r2SCAN meta-GGA predicts that MnPd5Au6 (Immm) has a mean net atomic charge of Mn from Bader analysis of 1.09 e, a mean net atomic charge of Pd from Bader analysis of 0.00 e and a mean net atomic charge of Au from Bader analysis of -0.19 e.
r2SCAN meta-GGA gives CaPdAl2 (Pnma) a mean net atomic charge of Ca from Bader analysis of 1.36 e, a mean net atomic charge of Pd from Bader analysis of -3.04 e and a mean net atomic charge of Al from Bader analysis of 0.84 e.
r2SCAN+rVV10 predicts that Rb2CdUTe4 (P2/m) has a mean net atomic charge of Rb from Bader analysis of 0.77 e, a mean net atomic charge of Cd from Bader analysis of 0.73 e, a mean net atomic charge of U from Bader analysis of 1.79 e and a mean net atomic charge of Te from Bader analysis of -1.02 e.
r2SCAN+rVV10 gives La6RhSe3S2 (C2/m) a mean net atomic charge of La from Bader analysis of 1.55 e, a mean net atomic charge of Rh from Bader analysis of -1.85 e, a mean net atomic charge of Se from Bader analysis of -1.44 e and a mean net atomic charge of S from Bader analysis of -1.56 e.
r2SCAN meta-GGA gives CsYBe2F8 (R32) a mean net atomic charge of Cs from Bader analysis of 0.95 e, a mean net atomic charge of Y from Bader analysis of 2.43 e, a mean net atomic charge of Be from Bader analysis of 1.78 e and a mean net atomic charge of F from Bader analysis of -0.87 e.
r2SCAN+U predicts that Ba2CeWO6 (P-1) has a mean net atomic charge of Ba from Bader analysis of 1.58 e, a mean net atomic charge of Ce from Bader analysis of 2.07 e, a mean net atomic charge of W from Bader analysis of 2.87 e and a mean net atomic charge of O from Bader analysis of -1.35 e.
r2SCAN meta-GGA gives La4MgPd15 (P4/mmm) a mean net atomic charge of La from Bader analysis of 1.47 e, a mean net atomic charge of Mg from Bader analysis of 1.61 e and a mean net atomic charge of Pd from Bader analysis of -0.50 e.
r2SCAN+U gives pyrochlore Mn2In2O7 a mean net atomic charge of Mn from Bader analysis of 2.04 e, a mean net atomic charge of In from Bader analysis of 2.01 e and a mean net atomic charge of O from Bader analysis of -1.16 e.
r2SCAN meta-GGA gives ordered LaIn1.5Ga0.5 (Fmmm) a mean net atomic charge of La from Bader analysis of 1.45 e, a mean net atomic charge of In from Bader analysis of -0.73 e and a mean net atomic charge of Ga from Bader analysis of -0.71 e.
r2SCAN meta-GGA predicts that V2CrPtN (P4/mmm) has a mean net atomic charge of V from Bader analysis of 1.29 e, a mean net atomic charge of Cr from Bader analysis of 1.03 e, a mean net atomic charge of Pt from Bader analysis of -1.83 e and a mean net atomic charge of N from Bader analysis of -1.78 e.
r2SCAN meta-GGA gives Sc4Cu2In5 (P2/m) a mean net atomic charge of Sc from Bader analysis of 1.47 e, a mean net atomic charge of Cu from Bader analysis of -1.22 e and a mean net atomic charge of In from Bader analysis of -0.69 e.
r2SCAN meta-GGA gives BaAuGa2Sn (I4mm) a mean net atomic charge of Ba from Bader analysis of 1.28 e, a mean net atomic charge of Au from Bader analysis of -1.08 e, a mean net atomic charge of Ga from Bader analysis of 0.10 e and a mean net atomic charge of Sn from Bader analysis of -0.40 e.